Calculated properties

r2SCAN+D3(BJ)-ATM run on InWBa2O6 (space group Fm-3m, cubic), neutral point defect Va_O, 30-atom cell, μi = μi(pure element) (remark: doubtful: it includes the strain energy of another functional's geometry) finished: formation energy = 4.65 eV